First-principles data

TiSi2 [Fddd], randomly distributed Rh_Ti substitutional defects, 2.9 per 100 lattice sites, or 9% of the Ti sites / PBEsol / minimum interatomic distance r_min for Rh-Rh pairs 3.23 Å / minimum interatomic distance r_min for Rh-Ti pairs 3.13 Å / minimum interatomic distance r_min for Rh-Si pairs 2.46 Å / minimum interatomic distance r_min for Ti-Ti pairs 3.13 Å / minimum interatomic distance r_min for Ti-Si pairs 2.48 Å / minimum interatomic distance r_min for Si-Si pairs 2.45 Å